Simulation summary

Sc$_{2}$LiAlGa (Pmc2$_{1}$, No. 26) by WC (remark: doubtful: it includes the strain energy of another functional's geometry) → formation energy -0.35 eV atom⁻¹